First-principles data

When an ordered monolayer of the phosphonic acid C8H19O3P (R-PO(OH)2 → RPO3* + H2, R = octyl) on bare Cu(100) surface (4.51 × 10¹⁴ molecules/cm², 2 per cell) is calculated with rev-vdW-DF2 (remark: this kind of calculation missed its lab check), the d_SAM (top uncoated-surface atom to top adsorbate atom, excl. H) is 11.0 angstrom. We ran rev-vdW-DF2 on an ordered monolayer of the thiol C7H8S (R-SH → RS* + ½ H2, R = benzyl) on bare Au(111) surface (3.92 × 10¹⁴ molecules/cm², 2 per cell) (remark: this kind of calculation missed its lab check; without the metal adatoms that real thiolates bind; without the herringbone reconstruction) and found that its d_SAM (top uncoated-surface atom to top adsorbate atom, excl. H) is 6.4 angstrom. We ran rev-vdW-DF2 on an ordered monolayer of the phosphonic acid C12H24F3O3P (R-PO(OH)2 → RPO3H* + H*, R = 12,12,12-trifluorododecyl, H* on a surface anion) on bare α-Al2O3(0001) slab (2.56 × 10¹⁴ molecules/cm², 1 per cell) (remark: this kind of calculation missed its lab check; protons moved, so the layer isn't quite the equation's product; includes a rearrangement of the surface) and found that its d_SAM (top uncoated-surface atom to top adsorbate atom, excl. H) is 12.1 angstrom. When an ordered monolayer of the amine C6H7N (R-NH2 → RNH2*, R = phenyl) on bare anatase TiO2(101) slab (5.17 × 10¹⁴ molecules/cm², 2 per cell) is calculated with rev-vdW-DF2 (remark: this kind of calculation missed its lab check), the d_SAM (top uncoated-surface atom to top adsorbate atom, excl. H) is 5.1 angstrom. When an ordered monolayer of the amine C12H27N (R-NH2 → RNH2*, R = dodecyl) on bare (001) surface of the monoclinic polymorph of HfO2 (2.53 × 10¹⁴ molecules/cm², 2 per cell) is calculated with rev-vdW-DF2 (remark: this kind of calculation missed its lab check; includes a rearrangement of the surface), the d_SAM (top uncoated-surface atom to top adsorbate atom, excl. H) is 8.2 angstrom.